Simulation summary

Task: estimate the r2SCAN+rVV10 result for B2O3-GeO2-SiO2-ZnO glass (molar ratio 40.8:25.4:25.4:8.5) (remark: a learned potential made the glass; the cells have voids; this method failed its lab check; its conductivities tend to be low).
Answer: Allen-Feldman thermal conductivity (600 K) 0.613 W/(m K)

Q: What does r2SCAN+rVV10 give for Al2O3-ZrO2-SiO2 glass (molar ratio 48.1:35.6:16.3) (remark: a learned potential made the glass; this method failed its lab check; its conductivities tend to be low)?
A: The Allen-Feldman thermal conductivity (100 K) is 0.476 W/(m K), the Allen-Feldman thermal conductivity (150 K) is 0.717 W/(m K), the Allen-Feldman thermal conductivity (200 K) is 0.899 W/(m K), the Allen-Feldman thermal conductivity (250 K) is 1.03 W/(m K), the Allen-Feldman thermal conductivity (400 K) is 1.26 W/(m K) and the Allen-Feldman thermal conductivity (500 K) is 1.33 W/(m K).

Q: What does r2SCAN+rVV10 give for Te54Sb46 glass (remark: a learned potential made the glass; this method failed its lab check; its conductivities tend to be low)?
A: The Allen-Feldman thermal conductivity (100 K) is 0.150 W/(m K), the Allen-Feldman thermal conductivity (150 K) is 0.157 W/(m K), the Allen-Feldman thermal conductivity (200 K) is 0.159 W/(m K), the Allen-Feldman thermal conductivity (250 K) is 0.160 W/(m K), the Allen-Feldman thermal conductivity (400 K) is 0.162 W/(m K) and the Allen-Feldman thermal conductivity (500 K) is 0.162 W/(m K).

Task: estimate the r2SCAN+rVV10 result for In2O3/SiO2-doped SnO2 glass (9.3 mol% In2O3 and 5.5 mol% SiO2) (remark: a learned potential made the glass; this method failed its lab check; its conductivities tend to be low).
Answer: Allen-Feldman thermal conductivity (600 K) 0.885 W/(m K)

Task: estimate the r2SCAN+rVV10 result for La2O3-doped SiO2 glass (4.7 mol% La2O3) (remark: a learned potential made the glass; the cells have voids; this method failed its lab check; its conductivities tend to be low).
Answer: Allen-Feldman thermal conductivity (600 K) 1.06 W/(m K)

Task: estimate the r2SCAN+rVV10 result for amorphous Hf88Ti12 oxide (remark: a learned potential made the glass; this method failed its lab check; its conductivities tend to be low).
Answer: Allen-Feldman thermal conductivity (100 K) 0.413 W/(m K), Allen-Feldman thermal conductivity (150 K) 0.576 W/(m K), Allen-Feldman thermal conductivity (200 K) 0.704 W/(m K), Allen-Feldman thermal conductivity (250 K) 0.798 W/(m K), Allen-Feldman thermal conductivity (400 K) 0.952 W/(m K) and Allen-Feldman thermal conductivity (500 K) 1.00 W/(m K)

Q: What does r2SCAN+rVV10 give for As50Te30Sb12Sn8 glass (remark: a learned potential made the glass; this method failed its lab check; its conductivities tend to be low)?
A: The Allen-Feldman thermal conductivity (100 K) is 0.142 W/(m K), the Allen-Feldman thermal conductivity (150 K) is 0.148 W/(m K), the Allen-Feldman thermal conductivity (200 K) is 0.151 W/(m K), the Allen-Feldman thermal conductivity (250 K) is 0.152 W/(m K), the Allen-Feldman thermal conductivity (400 K) is 0.153 W/(m K) and the Allen-Feldman thermal conductivity (500 K) is 0.153 W/(m K).

Task: estimate the r2SCAN+rVV10 result for As41Se31Ge28 glass (remark: a learned potential made the glass; this method failed its lab check; its conductivities tend to be low).
Answer: Allen-Feldman thermal conductivity (100 K) 0.160 W/(m K), Allen-Feldman thermal conductivity (150 K) 0.172 W/(m K), Allen-Feldman thermal conductivity (200 K) 0.177 W/(m K), Allen-Feldman thermal conductivity (250 K) 0.179 W/(m K), Allen-Feldman thermal conductivity (400 K) 0.182 W/(m K) and Allen-Feldman thermal conductivity (500 K) 0.183 W/(m K)

Task: estimate the r2SCAN+rVV10 result for amorphous Si54Mg26Ti20 oxide (remark: a learned potential made the glass; this method failed its lab check; its conductivities tend to be low).
Answer: Allen-Feldman thermal conductivity (100 K) 0.486 W/(m K), Allen-Feldman thermal conductivity (150 K) 0.693 W/(m K), Allen-Feldman thermal conductivity (200 K) 0.836 W/(m K), Allen-Feldman thermal conductivity (250 K) 0.936 W/(m K), Allen-Feldman thermal conductivity (400 K) 1.11 W/(m K) and Allen-Feldman thermal conductivity (500 K) 1.17 W/(m K)

Task: estimate the r2SCAN+rVV10 result for N52Si48 glass (mass density 2.982 g cm⁻³) (remark: a learned potential made the glass; this method failed its lab check; its conductivities tend to be low).
Answer: Allen-Feldman thermal conductivity (600 K) 1.67 W/(m K)

Q: What does r2SCAN+rVV10 give for HfO2-TiO2-WO3 glass (molar ratio 50:33:17) (remark: a learned potential made the glass; this method failed its lab check; its conductivities tend to be low)?
A: The Allen-Feldman thermal conductivity (600 K) is 0.887 W/(m K).

Task: estimate the r2SCAN+rVV10 result for amorphous Si75Al25 oxynitride with 73% N (remark: a learned potential made the glass; this method failed its lab check; its conductivities tend to be low).
Answer: Allen-Feldman thermal conductivity (600 K) 1.67 W/(m K)

Task: estimate the r2SCAN+rVV10 result for Te67As33 glass (remark: a learned potential made the glass; this method failed its lab check; its conductivities tend to be low).
Answer: Allen-Feldman thermal conductivity (600 K) 0.138 W/(m K)

Q: What does r2SCAN+rVV10 give for Si0.39Y0.36Al0.25O1.23N0.31 glass (remark: a learned potential made the glass; this method failed its lab check; its conductivities tend to be low)?
A: The Allen-Feldman thermal conductivity (100 K) is 0.419 W/(m K), the Allen-Feldman thermal conductivity (150 K) is 0.593 W/(m K), the Allen-Feldman thermal conductivity (200 K) is 0.716 W/(m K), the Allen-Feldman thermal conductivity (250 K) is 0.805 W/(m K), the Allen-Feldman thermal conductivity (400 K) is 0.953 W/(m K) and the Allen-Feldman thermal conductivity (500 K) is 1.00 W/(m K).

Q: What does r2SCAN+rVV10 give for amorphous Ti30Ga29Ge21Si20 oxide (remark: a learned potential made the glass; this method failed its lab check; its conductivities tend to be low)?
A: The Allen-Feldman thermal conductivity (100 K) is 0.420 W/(m K), the Allen-Feldman thermal conductivity (150 K) is 0.559 W/(m K), the Allen-Feldman thermal conductivity (200 K) is 0.652 W/(m K), the Allen-Feldman thermal conductivity (250 K) is 0.718 W/(m K), the Allen-Feldman thermal conductivity (400 K) is 0.831 W/(m K) and the Allen-Feldman thermal conductivity (500 K) is 0.869 W/(m K).

Q: What does r2SCAN+rVV10 give for amorphous Ta58La42 oxide (remark: a learned potential made the glass; this method failed its lab check; its conductivities tend to be low)?
A: The Allen-Feldman thermal conductivity (600 K) is 0.793 W/(m K).

Task: estimate the r2SCAN+rVV10 result for Se53S35Ga12 glass (remark: a learned potential made the glass; this method failed its lab check; its conductivities tend to be low).
Answer: Allen-Feldman thermal conductivity (600 K) 0.149 W/(m K)

Q: What does r2SCAN+rVV10 give for amorphous N55Si45 at 3.016 g/cm³ (remark: a learned potential made the glass; this method failed its lab check; its conductivities tend to be low)?
A: The Allen-Feldman thermal conductivity (600 K) is 1.81 W/(m K).

Task: estimate the r2SCAN+rVV10 result for amorphous Sb32Ge5Se63 (remark: a learned potential made the glass; this method failed its lab check; its conductivities tend to be low).
Answer: Allen-Feldman thermal conductivity (100 K) 0.150 W/(m K), Allen-Feldman thermal conductivity (150 K) 0.159 W/(m K), Allen-Feldman thermal conductivity (200 K) 0.163 W/(m K), Allen-Feldman thermal conductivity (250 K) 0.165 W/(m K), Allen-Feldman thermal conductivity (400 K) 0.167 W/(m K) and Allen-Feldman thermal conductivity (500 K) 0.168 W/(m K)

Task: estimate the r2SCAN+rVV10 result for Ta2O5-ZrO2-Al2O3-SiO2 glass (molar ratio 57.7:29.3:4.9:8.1) (remark: a learned potential made the glass; this method failed its lab check; its conductivities tend to be low).
Answer: Allen-Feldman thermal conductivity (600 K) 0.840 W/(m K)

Q: What does r2SCAN+rVV10 give for Al2O3-HfO2-SrO glass (27.6 mol% HfO2 and 9.8 mol% SrO, balance Al2O3) (remark: a learned potential made the glass; this method failed its lab check; its conductivities tend to be low)?
A: The Allen-Feldman thermal conductivity (600 K) is 1.35 W/(m K).

Task: estimate the r2SCAN+rVV10 result for Te63Ge37 glass (remark: a learned potential made the glass; this method failed its lab check; its conductivities tend to be low).
Answer: Allen-Feldman thermal conductivity (100 K) 0.133 W/(m K), Allen-Feldman thermal conductivity (150 K) 0.138 W/(m K), Allen-Feldman thermal conductivity (200 K) 0.139 W/(m K), Allen-Feldman thermal conductivity (250 K) 0.140 W/(m K), Allen-Feldman thermal conductivity (400 K) 0.141 W/(m K) and Allen-Feldman thermal conductivity (500 K) 0.142 W/(m K)

Task: estimate the r2SCAN+rVV10 result for C0.5Si0.5 glass (mass density 2.86 g cm⁻³) (remark: a learned potential made the glass; this method failed its lab check; its conductivities tend to be low).
Answer: Allen-Feldman thermal conductivity (600 K) 1.81 W/(m K)

Task: estimate the r2SCAN+rVV10 result for S78Sb22 glass (remark: a learned potential made the glass; this method failed its lab check; its conductivities tend to be low).
Answer: Allen-Feldman thermal conductivity (600 K) 0.173 W/(m K)

Q: What does r2SCAN+rVV10 give for amorphous La61Ti39 oxide (remark: a learned potential made the glass; this method failed its lab check; its conductivities tend to be low)?
A: The Allen-Feldman thermal conductivity (100 K) is 0.409 W/(m K), the Allen-Feldman thermal conductivity (150 K) is 0.555 W/(m K), the Allen-Feldman thermal conductivity (200 K) is 0.657 W/(m K), the Allen-Feldman thermal conductivity (250 K) is 0.728 W/(m K), the Allen-Feldman thermal conductivity (400 K) is 0.839 W/(m K) and the Allen-Feldman thermal conductivity (500 K) is 0.873 W/(m K).

Task: estimate the r2SCAN+rVV10 result for Te80Ge12Si8 glass (remark: a learned potential made the glass; this method failed its lab check; its conductivities tend to be low).
Answer: Allen-Feldman thermal conductivity (600 K) 0.123 W/(m K)

Q: What does r2SCAN+rVV10 give for Sb40Se60 glass (remark: a learned potential made the glass; this method failed its lab check; its conductivities tend to be low)?
A: The Allen-Feldman thermal conductivity (600 K) is 0.183 W/(m K).

Q: What does r2SCAN+rVV10 give for SiO2-doped HfO2 glass (24 mol% SiO2) (remark: a learned potential made the glass; this method failed its lab check; its conductivities tend to be low)?
A: The Allen-Feldman thermal conductivity (600 K) is 0.845 W/(m K).

Task: estimate the r2SCAN+rVV10 result for Hf0.68Si0.32O1.41N0.4 glass (remark: a learned potential made the glass; this method failed its lab check; its conductivities tend to be low).
Answer: Allen-Feldman thermal conductivity (100 K) 0.344 W/(m K), Allen-Feldman thermal conductivity (150 K) 0.465 W/(m K), Allen-Feldman thermal conductivity (200 K) 0.558 W/(m K), Allen-Feldman thermal conductivity (250 K) 0.628 W/(m K), Allen-Feldman thermal conductivity (400 K) 0.751 W/(m K) and Allen-Feldman thermal conductivity (500 K) 0.793 W/(m K)

Q: What does r2SCAN+rVV10 give for As30Te26S24Se20 glass (remark: a learned potential made the glass; this method failed its lab check; its conductivities tend to be low)?
A: The Allen-Feldman thermal conductivity (600 K) is 0.142 W/(m K).

Q: What does r2SCAN+rVV10 give for amorphous Zr70Al30 oxide (remark: a learned potential made the glass; this method failed its lab check; its conductivities tend to be low)?
A: The Allen-Feldman thermal conductivity (100 K) is 0.476 W/(m K), the Allen-Feldman thermal conductivity (150 K) is 0.695 W/(m K), the Allen-Feldman thermal conductivity (200 K) is 0.857 W/(m K), the Allen-Feldman thermal conductivity (250 K) is 0.974 W/(m K), the Allen-Feldman thermal conductivity (400 K) is 1.16 W/(m K) and the Allen-Feldman thermal conductivity (500 K) is 1.22 W/(m K).

Q: What does r2SCAN+rVV10 give for amorphous Ta38Al36Ti26 oxide (remark: a learned potential made the glass; this method failed its lab check; its conductivities tend to be low)?
A: The Allen-Feldman thermal conductivity (600 K) is 1.04 W/(m K).